Simulation summary

Task: estimate the DFT-PBEsol result for the (010) surface of V<sub>2</sub>Pt<sub>3</sub>Pd intermetallic (Cmmm, orthorhombic) (11.4 Å film).
Answer: work function 5.1 eV

Q: What does DFT-r2SCAN give for a neutral zinc vacancy defect (next to 1 Pt and 2 Zn) in Y<sub>2</sub>PtZn<sub>3</sub> intermetallic (Pmm2, orthorhombic) (24-atom cell)?
A: The mean outward shift of the defect site's first shell of neighbours is 0.027 Å and the largest shift of a host atom is 0.115 Å.